DFT results

Formula & System & Theory & Hirshfeld charge on the B atom [e] & Hirshfeld charge on each Cl atom [e] & Hirshfeld charge on the bis(trimethylsilyl)amido ligand [e] \\
\hline
gaseous BCl2(hmds) & name: (bis(trimethylsilyl)amino)dichloroborane & ωB97X-D3(BJ) & 0.18 & -0.07 & -0.04 \\